Q: What does RPBE on r2SCAN geometries give for Al solute atom at an Ru lattice site, coherent TB on (10-12), in Ru (#194) (remark: not checked against measurements; the reference site may not be converged)?
A: The segregation energy (on the tighter site in the fault plane, negative if bound) is -0.474 eV.